Compound	System	Theory	Remark	Mean reaction energy between zero coverage and this coverage [eV]
Cl/Si(111), coverage 15.6 Cl nm⁻², adsorbed on the clean 2×2 adatom/rest-atom reconstruction	reaction Cl(g) → Cl(surface), lateral cell area of 1.53 nm²	RPBE//r2SCAN+rVV10	r2SCAN+rVV10 missed its lab check on metals; a rebuilt layer, which a real surface needn't reach	-2.88
Ge(100)-(2×1):H (one H per dimer atom) with 12.5 O per nm² adsorbed	reaction O(g) → O(surface), lateral cell area of 1.28 nm²	RPBE//r2SCAN+rVV10	r2SCAN+rVV10 missed its lab check on metals; a rebuilt layer, which a real surface needn't reach	-5.25